Simulation summary

PBEsol+D3(BJ) gives BaLaAg10 (Pmmm) a DOS within ~0.4 eV of EF of 0.469 states/eV per atom.
r2SCAN meta-GGA gives ordered PbTe₀.₅Se₀.₅ (Pmc2₁) (remark: doubtful: it includes the strain energy of another functional's geometry) an enthalpy of formation of -0.55 eV/atom.